First-principles data

CrV₃O₈ (No. 8) | r2SCAN+U | calculated least direct gap 0.23 eV
NbRhS₄ (No. 31) | HSE06 | calculated least direct gap 0.85 eV | calculated band gap with spin-orbit coupling 0.84 eV
MgNbTeO₆ (No. 163) | HSE06 | calculated least direct gap 2.13 eV
CeCu₃Cr₄O₁₂ (No. 204) | HSE06 | calculated least direct gap 0.71 eV
Ba₃Mn₂NbO₉ (No. 12) | HSE06 | calculated least direct gap 1.76 eV
LiCdPdF6 (P42nm) | HSE06 | calculated least direct gap 2.47 eV
ZnFe₂(PO₄)₂ (No. 15) | HSE06 | calculated least direct gap 3.26 eV
Rb₂CePd₃S₆ (No. 69) | HSE06 | calculated least direct gap 1.78 eV | calculated band gap with spin-orbit coupling 1.67 eV